Simulation summary

r2SCAN+rVV10 predicts that a scandium-on-tungsten substitution (Sc_W) in 2H-WSe₂ (remark: this charge state isn't settled) has a Bader charge of the Sc atom in charge state 0 of 1.62 e and a Bader charge of the Sc atom in charge state -1 of 1.60 e. ωB97X-D3(BJ) predicts that the oxidative addition Ni(CO)₃(g) + NH₃(g) → NiH(NH₂)(CO)₃(g) (remark: a species has a lower, rearranged form) has a Hirshfeld charge of the nickel atom in the product of 0.02 e. r2SCAN+rVV10//rev-vdW-DF2 predicts that the reaction CH3C* → CH2C* + H* on Al/Ni-terminated NiAl(110) (remark: not checked against measurements) has an energy change of the surface reaction, each species adsorbed on its own of 0.12 eV. r2SCAN+rVV10 gives tetragonal (P42/nmc) ZrO2 with Y on 12.5% of the cation sites and compensating vacancies on 3.12% of the O sites, with the dopants filling adjacent cation planes in turn, normal to the polar phase's a axis (no external stress, supercell composition Zr₂₈Y₄O₆₂) (remark: not checked against measurements) a calculated bandgap (counting any defect levels) of 4.45 eV. B2GP-PLYP-D3(BJ)//ωB97X-D3(BJ) predicts that the gas-phase dissociation TiCp2Cl → TiCp2 + Cl (remark: not checked against measurements) has a bond cleavage energy at 0 K of 4.41 eV. transition-state theory on ωB97M-V//r2SCAN+rVV10 predicts that pentakis(dimethylamido)tantalum adsorbed on methylated amorphous SiO2 (a model of SiOCH), with 2.8 Si-CH3 and 1.4 OH per nm² (1.45 nm² cell, gas at 10 Pa) (remark: not checked against measurements; one patch of a glass that a learned potential made; the slab may have a lower form) has a log10 θeq of the intact molecule at 250 °C, neglecting reactions of -7.1. ωB97M-V//r2SCAN+rVV10 predicts that the reaction Si2H6 → SiH2(SiH3)* + H* on amorphous Al₂O₃ with 7.2×10¹⁴ OH/cm² (surface cell area 1.11 nm²) (remark: r2SCAN+rVV10 missed its lab check on barriers; a lower path may exist; includes a surface proton's move; one patch of a glass that a learned potential made; the saddle may be that of another motion; the slab has a lower form) has a ΔE‡ (from the adsorbed state) of 1.59 eV. HSE06 hybrid DFT gives nitrogen substituting for oxygen in amorphous indium gallium zinc oxide (In:Ga:Zn = 2:1:3) (at the oxygen site bound to zinc at 1.98 and 2.02 Å and to indium at 2.07 and 2.23 Å prior to defect formation) (remark: a learned potential made the glass; not checked against measurements, and a related check on crystals missed; one site in one model) a reaction energy for filling the oxygen vacancy with ½N₂ (charge state 0 → -1, Fermi level at the CBM, negative if favorable) of 0.73 eV and a reaction energy for filling the oxygen vacancy with ½N₂ (charge state +2 → -1, Fermi level at the CBM, negative if favorable) of -0.49 eV. HSEsol gives a lead-on-hafnium substitution (Pb_Hf) in monoclinic HfO₂ (most stable geometry for each charge state) (remark: not checked against measurements) a lowest eigenvalue of the elastic dipole tensor in charge state -2, with the Fermi level at the VBM (positive for lattice expansion) of 17.2 eV, a middle principal elastic dipole moment at charge -2, Fermi level at VBM (sign convention: positive expands the crystal) of 21.0 eV and a largest principal value of the elastic dipole tensor in charge state -2 with the Fermi level at the VBM (positive for lattice expansion) of 30.1 eV. ωB97M-V//PBE0-D3(BJ) gives the gas-phase reaction [BaI2]2 → 2 BaI2 (remark: not checked against measurements) a 298 K dissociation enthalpy of 220.2 kJ/mol, a reaction Gibbs energy, ΔrG, at T = 298 K and p = 1 bar of 163 kJ/mol, a reaction Gibbs energy, ΔrG, at T = 500 K and p = 1 bar of 120 kJ/mol and a reaction Gibbs energy, ΔrG, at T = 700 K and p = 1 bar of 77 kJ/mol. r2SCAN+rVV10 predicts that the reaction O-H* + Hf(NEtMe)4 → O-Hf(NEtMe)3* + HNEtMe (first ligand exchange) on bixbyite In₂O₃(111) with a bridging hydroxyl coverage of 3.4 OH/nm² (1.78 nm² supercell) (remark: not checked against measurements) has a pre-reaction adsorption energy, negative when bound of -2.02 eV, a reaction energy after desorption of the gaseous product, relative to the separated reactants of -0.92 eV, a reaction energy for the lowest-energy site found, between separated reactants and separated products of -2.37 eV, a pre-desorption reaction energy, from separated reactants to adsorbed products of -2.10 eV and a desorption energy of the gas-phase product of 1.17 eV. PBE0-D3(BJ)//ωB97X-D3(BJ) predicts that the gas-phase dissociative electron attachment e⁻ + CuCp(SMe2) → Cu(SMe2)⁻ (as loosely held pieces) + Cp (remark: not checked against measurements; a ground state's spin is unsure) has a thermochemical reaction threshold ΔE(0 K) of 2.46 eV. B2GP-PLYP-D3(BJ)//ωB97X-D3(BJ) gives gaseous WFCl2 (name: dichlorofluorotungsten) (remark: not checked against measurements; a ground state's spin is unsure) an adiabatic ionisation potential (AIP) of 8.21 eV, an EA (adiabatic) of 1.42 eV and a VDE of the anion of 2.38 eV. scalar-relativistic ωB97M-V gives a pair of neutral H and Cu atoms in vacuum (lowest state found, classical two-body scattering using the repulsive portion of V(R), COM collision energy) (remark: not checked against measurements) a diffusion cross-section Q⁽¹⁾ at E = 100 eV of 0.712 Å², a diffusion cross-section Q⁽¹⁾ at E = 300 eV of 0.340 Å², a diffusion cross-section Q⁽¹⁾ at E = 1000 eV of 0.125 Å² and a diffusion cross-section Q⁽¹⁾ at E = 3000 eV of 0.0379 Å². GGA-PBEsol gives a titanium-on-indium substitution (Ti_In) in ZB InAs (in the q = +1 charge state) an interatomic separation r(Ti-As) for the 4 As atoms closest to Ti of 2.49 Å. r2SCAN meta-GGA gives Zr₅Sn₃ intermetallic [P6₃/mcm] (r2SCAN-optimized geometry) a product of bulk resistivity and electron mean free path for current along a, with constant mean free path of 37.1 ×10⁻¹⁶ Ω m², a c-axis ρ₀λ figure of merit in the constant-mean-free-path approximation of 20.4 ×10⁻¹⁶ Ω m² and a resistivity times electron mean free path (same λ for all states, from the directional mean of the conductivity) of 29.1 ×10⁻¹⁶ Ω m². LDA on r2SCAN+rVV10 geometries predicts that Al on the Hf sublattice at the 180° domain boundary on (010) in polar orthorhombic HfO₂ (Pca2_1, No. 29) (tetragonal mode in antiphase across the wall, in-register polar layers (Pbca-like), -1 charge state, defect position (0, 0, 0) in nonpolar parent cell units, one defect every 53 Å² of wall, wall motion via oxygen crossing the cation layer) (remark: not checked against measurements) has an activation energy for motion of an equal area of pristine domain wall of 0.840 eV. ωB97X-D3(BJ) predicts that gaseous TaO2H⁺ (doublet, rearranged, cation of: hydridodioxotantalum) has a zero-point vibrational energy of 0.446 eV. CCSD(T)//ωB97X-D3(BJ) gives the gas-phase EI fragmentation pathway MoOBr₄ + e⁻ → MoBr₄ + O⁺ + 2e⁻ (remark: not checked against measurements; some of this molecule's thresholds have a large triples correction) a thermochemical reaction threshold ΔE(0 K) of 18.23 eV. r2SCAN-D4//ωB97X-D3(BJ) gives the gas-phase dissociative electron attachment e⁻ + SiH2(OMe)2 → SiH2(OMe)⁻ + OCH3 (remark: not checked against measurements) a thermochemical reaction threshold ΔE(0 K) of 3.52 eV. HSE06 on r2SCAN geometries predicts that a Ga atom (bonded to 5 O; 3.82 Å from the defect) at an O vacancy holding two H (charge +2; as one H on metal and a hydroxyl; the missing O was bonded to 2 Ga and 1 Zn; nearest metals Ga at 1.9 Å, Ga at 2.0 Å, Zn at 2.9 Å, Ga at 3.3 Å and Ga at 3.3 Å) in amorphous In-Ga-Zn-O (In:Ga:Zn = 1:3:2) (remark: such values missed their lab check; a learned potential made the glass) has a ⁷¹Ga quadrupolar coupling constant C_Q of 25.9 MHz. r2SCAN+SOC + Boltzmann transport with a constant mean free path predicts that Lu₃Cu₃Ga₈ intermetallic [Immm] (r²SCAN geometry, a < b < c setting) (remark: not checked against measurements) has a three-axis-averaged transverse orbital Δρ/ρ(0) at Bℓ = 100 T nm (ℓ the mean free path) of 3.7 %, a three-axis-averaged transverse orbital Δρ/ρ(0) at Bℓ = 1000 T nm (ℓ the mean free path) of 74 %, a longitudinal orbital MR ratio [ρ(B) − ρ(0)]/ρ(0) at Bℓ = 100 T nm, three-axis mean of 1.5 % and a longitudinal orbital MR ratio [ρ(B) − ρ(0)]/ρ(0) at Bℓ = 1000 T nm, three-axis mean of 25 %. r2SCAN+rVV10 gives the etch step *CuBr + *Br → CuBr2(g) (the Cu is an adatom, and takes Br from the terrace) on Cu(111) with 1.1 Br per nm² on its terrace (0.88 nm² cell) (remark: the open-shell product is less sure) a zero-point correction to the reaction energy to the separated products of -0.02 eV. HSE06+rVV10 on r2SCAN+rVV10 geometries predicts that single Hf atom on freestanding pristine monolayer WSe₂ in the 1H phase (remark: not checked against measurements; the highest hop lies on one face, not in the crossing; assumes that the spin changes freely; a lower state that displaces an atom of the sheet isn't counted) has a ΔE‡ for passage through the sheet from the most stable site of 1.87 eV. HSE06-D3(BJ)//r2SCAN+rVV10 gives the reaction HfCl3* → HfCl2* + Cl* (further dissociation; following HfCl4 → HfCl3* + Cl*; the grafted Hf is bonded to three O of the surface) on bare wurtzite ZnO(10-10) (1.34 nm² cell) (remark: not checked against measurements) a reaction energy, E(products) − E(reactants) of -0.47 eV and a reaction energy to the product, at the best site found of -1.89 eV. RPBE gives interstitial nitrogen impurity at the Σ5 (310)[001] symmetric tilt grain boundary of CsCl-type RuAl (one solute per 0.84 nm² of boundary area) (remark: not checked against measurements) a Rice-Wang ΔW_sep per solute, no solute migration to a better surface site after cleavage (< 0 embrittling) of -0.60 eV. GGA-PBEsol predicts that interstitial chromium (Crᵢ) in beta-Si₃N₄ (most stable configuration on the diffusion path) (remark: not checked against measurements) has a relaxation volume for q = +2, EF at the VBM of 1.9 Å^3 and a relaxation volume for q = +2, EF at the CBM of 6.2 Å^3. HSE06-D3(BJ)//r2SCAN+rVV10 gives the reaction Sn(CH3)4* → Sn vacancy + Sn(CH3)4(g) at a top Sn atom (originally bonded to 5 O and 1 F) on fluorinated rutile SnO2(110), with 9.3 F per nm² (1.29 nm² cell) (remark: not checked against measurements; a state may be metastable; sensitive to the slab's thickness; the last uptake includes an O atom's return to its site) an E_des of the etch product of 0.94 eV. BEEF-vdW + harmonic transition-state theory on rescaled rev-vdW-DF2 geometries and vibrations predicts that outward diffusion of F at the Ru(0001) surface (1.7 F atoms/nm², from its most stable site 2.15 to 4.3 Å deep to that on the surface) (remark: not checked against measurements) has a decadic logarithm of the 200 °C rate coefficient in s⁻¹ of -0.6, a decadic logarithm of the 300 °C rate coefficient in s⁻¹ of 1.8 and a decadic logarithm of the 400 °C rate coefficient in s⁻¹ of 3.4. BEEF-vdW on rev-vdW-DF2 geometries predicts that an ordered monolayer of the alkene C12H7F17 (Si-H* + R-CH=CH2 → Si-CH2CH2R*, R = 1H,1H,2H,2H-perfluorodecyl) on Si(111):H (1 H per topmost Si) (molecules packed at 2.23 per nm², 2 to a cell) (remark: not checked against measurements) has a reaction energy per molecule relative to the uncoated surface and gas-phase molecules (negative = favorable) of -2.04 eV. ωB97M-V//ωB97X-D3(BJ) gives the gas-phase dissociation SiBr(OMe) → Si(OMe) + Br (remark: not checked against measurements) a bond cleavage energy at 0 K of 3.97 eV. rev-vdW-DF2 gives cyclo[CH2CH2CH2CH2CH2CH2CH2CH2] adsorbed on Si-terminated PtSi(011) (axes b < a < c) (remark: this method missed its lab check on binding energies) a ΔG_ads (harmonic approximation, 200 °C, 10 Pa) of 0.64 eV, a ΔG_ads (harmonic approximation, 300 °C, 10 Pa) of 0.88 eV and a ΔG_ads (harmonic approximation, 400 °C, 10 Pa) of 1.13 eV.